Computed values

At the r²SCAN level, GaAl3P2As2 (Amm2) (at 2 GPa) shows a longest Ga bond length in the first coordination shell of 2.424 Å and a ΔV/V0 of -2.273 %.

According to WC, SrAuIn2Ge (I4mm, #107) has an electronic DOS in a window of about ±0.2 eV centered on the Fermi energy of 0.273 states/eV per atom.

At the rSCAN level, Hf2CuGe (P4/mmm, #123) (remark: doubtful: it includes the strain energy of another functional's geometry) shows a formation enthalpy of -0.32 eV/atom.

According to HSE06, MgGaAl (I4mm, #107) (remark: doubtful: the k-mesh, or the interpolation on it, may be too coarse) has an electronic DOS in a window of about ±0.2 eV centered on the Fermi energy of 0.384 states/eV per atom and an average band velocity magnitude at EF of 10.73 10⁵ m/s.